Calculated properties

Q: What does DFT (PBE) give for tetragonal magnesium fluoride (110) (t_film = 6.5 Å)?
A: The ionisation energy is 9.11 eV.

Task: estimate the DFT (PBEsol) result for 4H-carbon (0001) (hydrogen-terminated film, 4.1 Å thick).
Answer: ionisation energy 4.08 eV

Task: estimate the SCAN result for the (010) surface of Sr3As4 (Fdd2) (13.3 Å film).
Answer: ionisation energy 3.50 eV

Task: estimate the DFT (r2SCAN) result for wurtzite indium(III) arsenide (11-20) (t_film = 12.9 Å).
Answer: ionisation energy 5.21 eV
In experiments on InAs (F-43m), the ionisation energy is 5.42 eV.